| crystal | case | functional | remark | result |
|---|---|---|---|---|
| slab model of the orthorhombic Pca21 HfO₂ (010) surface (free-standing, 6 cation layers) | polar axis ∥ c, 1 (3 O → 2 N)/26 Å² per face | r2SCAN+rVV10 | not checked against measurements | ⟨q_Bader⟩ of cations in cation layer 1 (surface layer = 1, average of both faces) 2.45 e; ⟨q_Bader⟩ of cations in cation layer 2 (surface layer = 1, average of both faces) 2.56 e; ⟨q_Bader⟩ of cations in cation layer 3 (surface layer = 1, average of both faces) 2.66 e |
| a free-standing (110) film of 8 cation layers cut from polar orthorhombic (Pca21) Hf0.5Zr0.5O2 | polar axis c, Hf and Zr in alternate planes, with 3 HF taken up on each face per 37 Å² cell | r2SCAN+rVV10 | not checked against measurements | ⟨q_Bader⟩ of cations in cation layer 1 (surface layer = 1, average of both faces) 2.72 e; ⟨q_Bader⟩ of cations in cation layer 2 (surface layer = 1, average of both faces) 2.68 e; ⟨q_Bader⟩ of cations in cation layer 3 (surface layer = 1, average of both faces) 2.68 e; ⟨q_Bader⟩ of cations in cation layer 4 (surface layer = 1, average of both faces) 2.67 e |
| a free-standing (101) film of 6 cation layers cut from tetragonal (P42/nmc) ZrO2 | indexed on a 3.6 × 3.6 × 5.2 Å cell, 1×2 cell, bare | r2SCAN+rVV10 | not checked against measurements | ⟨q_Bader⟩ of cations in cation layer 1 (surface layer = 1, average of both faces) 2.66 e; ⟨q_Bader⟩ of cations in cation layer 2 (surface layer = 1, average of both faces) 2.69 e; ⟨q_Bader⟩ of cations in cation layer 3 (surface layer = 1, average of both faces) 2.69 e |